r²SCAN+rVV10 gives a surface Pd atom (bonded to 9 Pd, and to Cl of the adsorbate; 0.1 Å above the adsorbate-free surface's top heavy atom; one of 6 alike) beside the adsorbed product of the step TiCl4 → TiCl3* + Cl* on uncovered (111) face of palladium (areal coverage of 0.95 per square nanometer) (remark: the product may have lower forms) a minimum Pd–Pd bond length of 2.73 Å, a maximum bond distance r_max(Pd–Pd) of 2.82 Å and a substrate–adsorbate bond distance d(Pd–Cl) of 2.65 Å.